[WC] BaAu5 (space group P6/mmm) (remark: doubtful): DOS near EF (about ±0.2 eV) = 0.439 states/eV per atom
[vdW-DF-C09] CuSn2 (space group Fm-3m) (remark: doubtful): DOS near EF (about ±0.2 eV) = 0.482 states/eV per atom, ⟨vF⟩ = 11.05 10⁵ m/s
[GGA-PBEsol] W2Ru5 (space group R-3m): DOS near EF (about ±0.2 eV) = 1.121 states/eV per atom
[GFN1-xTB (tight binding)] WNb2S4Se2 (space group P3m1) (remark: doubtful: it relaxed to a cell whose proportions differ from the given one's by over 8%): DOS near EF (about ±0.2 eV) = 1.004 states/eV per atom
[r2SCAN meta-GGA] Co2Cu3In5 (space group P3m1), external pressure of 16 GPa: DOS near EF (about ±0.2 eV) = 0.447 states/eV per atom, spin polarisation near the Fermi level = -20.49 %, maximum spin magnetic moment on a single atom = 1.307 μ_B
[v2-sregTM] WCo7 (space group Fm-3m), -1% biaxial strain in the (001) plane: DOS near EF (about ±0.2 eV) = 0.827 states/eV per atom, spin polarisation near the Fermi level = -68.27 %, maximum spin magnetic moment on a single atom = 2.016 μ_B
[HSE06 hybrid DFT] La2GaTe (space group P4/mmm): DOS near EF (about ±0.2 eV) = 0.719 states/eV per atom, ⟨vF⟩ = 3.529 10⁵ m/s, total-energy difference E − E_Cmcm = 88.64 meV/atom
[r2SCAN meta-GGA] PtCu5In4 (space group P3m1) (remark: doubtful): DOS near EF (about ±0.2 eV) = 0.386 states/eV per atom
[GGA-PBEsol] VHf2SeS5 (space group Cm), at 1 GPa: DOS near EF (about ±0.2 eV) = 0.469 states/eV per atom, spin polarisation near the Fermi level = 92.80 %, maximum spin magnetic moment on a single atom = 1.412 μ_B
[v2-sregTM] HfVW2N2 (space group Amm2): DOS near EF (about ±0.2 eV) = 0.546 states/eV per atom
[BLYP] TaCoNi2 (space group P4/mmm): DOS near EF (about ±0.2 eV) = 0.258 states/eV per atom, ⟨vF⟩ = 2.886 10⁵ m/s
[r2SCAN meta-GGA] LaYLiAl (space group P4mm): DOS near EF (about ±0.2 eV) = 0.604 states/eV per atom, ⟨vF⟩ = 2.787 10⁵ m/s